Computed values

Ca$_2$ScAuO$_6$ (Fm$\bar{3}$m, #225) was studied in PBEsol, where its enthalpy of formation equals -2.1 eV per atom.

Within SevenNet-l3i5 (machine-learned potential), chalcopyrite AIS (I$\bar{4}$2d, #122) is found to have an enthalpy of formation of -0.4 eV per atom.

ScTiAl$_4$ (F$\bar{4}$3m, #216) was studied in PET-OMat-S (machine-learned potential), where its enthalpy of formation equals -0.4 eV per atom.

L21 ZrPd$_2$In was studied in WC (remark: doubtful: it includes the strain energy of another functional's geometry), where its enthalpy of formation equals -0.7 eV per atom.

Within MACE-MPA-0 (machine-learned potential), LaCu$_2$Pt$_3$ (Cmmm, #65) is found to have an enthalpy of formation of -0.7 eV per atom.

HfNbTiN$_3$ (P312, #149) was studied in PET-OMat-S (machine-learned potential), where its enthalpy of formation equals -1.3 eV per atom.

Na$_2$AgAuS$_2$ (P$\bar{6}$m2, #187) was studied in HSE06, where its enthalpy of formation equals -0.6 eV per atom.

RuCu$_2$Ag (P3m1, #156) was studied in MACE-MPA-0 (machine-learned potential), where its enthalpy of formation equals 0.3 eV per atom.

HgZn$_4$SSe$_4$ (I$\bar{4}$m2, #119) was studied in PBEsol, where its enthalpy of formation equals -0.6 eV per atom.

W$_2$Mo$_2$Si$_7$Ge (I4mm, #107) was studied in PBEsol, where its enthalpy of formation equals -0.5 eV per atom.

Within LDA, RbSbO$_2$ (C2/c, #15) (remark: doubtful: it relaxed to a cell whose proportions differ from the given one's by over 8%) is found to have an enthalpy of formation of -1.6 eV per atom.

SnSi7C8 (R3m) was studied in LDA, where its enthalpy of formation equals -0.1 eV per atom.

AlPSe$_3$ (C2/m, #12) was studied in r²SCAN+D3(BJ), where its enthalpy of formation equals -0.4 eV per atom.

Within LDA, Zn$_5$STe$_4$ (I$\bar{4}$, #82) is found to have an enthalpy of formation of -0.5 eV per atom.

VRuCo$_2$ (P4/mmm, #123) was studied in PBEsol, where its enthalpy of formation equals -0.2 eV per atom.

Within MS0, CsRbThPbS4 (P2/m) is found to have an enthalpy of formation of -1.5 eV per atom.

Ag$_2$CuAl (Imm2, #44) was studied in LDA (remark: doubtful: it includes the strain energy of another functional's geometry), where its enthalpy of formation equals -0.1 eV per atom.

PbGe2 (I41/amd) was studied in optPBE-vdW, where its enthalpy of formation equals 0.2 eV per atom.

Within PET-MAD-S 1.6 (machine-learned potential), CaZnIn$_5$ (P4/mmm, #123) is found to have an enthalpy of formation of -0.2 eV per atom.

Within r2SCAN, La$_2$Mn$_2$O$_3$Te$_2$ (Immm, #71) is found to have an enthalpy of formation of -2.4 eV per atom.

Cu$_2$GaBTe$_2$Se$_2$ (C2, #5) was studied in HSE06, where its enthalpy of formation equals -0.3 eV per atom.

In$_4$GaBP$_6$ (C222, #21) was studied in PBEsol, where its enthalpy of formation equals -0.1 eV per atom.

Within rev-vdW-DF2, Cu$_2$GeSSe$_2$ (Cmc2$_1$, #36) (remark: doubtful: it includes the strain energy of another functional's geometry) is found to have an enthalpy of formation of -0.2 eV per atom.

Within MACE-MPA-0 (machine-learned potential), Co5Al4Ge (P4/mmm) is found to have an enthalpy of formation of -0.5 eV per atom.